Calculated properties

crystal & system & method & remark & result \\
\hline
CH$_2$NC* fragmentation step giving CH$_2$* + CN* on a CoAl(110) slab with an Al/Co mixed termination & - & r2SCAN+rVV10//rev-vdW-DF2 & not checked against measurements; the slab's lower magnetic state isn't used & reaction energy at infinite separation of the adsorbed species -0.77 eV \\
dissociation of adsorbed CH$_3$NC(CH$_3$)(O)NCH$_3$ into adsorbed N,N'-dimethylacetamidinate and O on Ru(10$\bar{1}$1) & Me-amd: N,N'-dimethylacetamidinate & optB88-vdW//rev-vdW-DF2 & not checked against measurements & reaction energy at infinite separation of the adsorbed species -1.18 eV \\
reaction Ir(CH2CHCHCH2)(Cp)* + H* → Ir(CH2CHCHCH2)* + CpH* on Ir(111) & - & optB88-vdW//rev-vdW-DF2 & this method puts whole depositions too far uphill & reaction energy at infinite separation of the adsorbed species -2.57 eV \\
clean molybdenum (110) surface & reaction [C5H14NSi]* + Mo(NMe2)4 → NMe2* + [C5H14NSi]Mo(NMe2)3* (Mo(NMe2)4 = tetrakis(dimethylamido)molybdenum) at a full inhibitor layer of (dimethylamino)trimethylsilane (bound by SiMe3(NMe2) → SiC5H14N* + ½ H2; 2.0 per nm²), 1.54 nm² supercell & rev-vdW-DF2//r2SCAN+rVV10 & not checked against measurements & reaction energy from the separated reactants to the adsorbed products 0.55 eV \\